Computed values

## Ba$_4$Ru$_3$O$_{10}$ [Cmce, no. 64], (021) slab, Ba termination above BaO, from the bulk band edges
r2SCAN results
electron affinity: 2.16 eV

## ullmannite-type BiIrSe, v$_\text{Bi}$
r²SCAN with HSE06 band edges results
transition level above valence band (+1/0): 0.59 eV
transition level below conduction band (+1/0): 0.59 eV
transition level above valence band (0/-1): 0.95 eV
transition level below conduction band (0/-1): 0.22 eV

## orthorhombic Y$_2$W$_3$O$_{12}$ [Pbcn, no. 60], v$_\text{O}$, Wyckoff 8d, x = 0.24, y = 0.18, z = 0.48
r²SCAN with HSE06 band edges results
unpaired electrons (charge +2): 0.00
unpaired electrons (charge 0): 0.00
unpaired electrons (charge -1): 1

## double perovskite Ca$_2$FeOsO$_6$, (10$\bar{1}$) slab, half a layer of O termination above half a layer of O, O, Ca$_2$FeOs, O, 2 O, 2 O and O
r²SCAN+U results
outer atoms move out from slab middle (O): -0.17 Å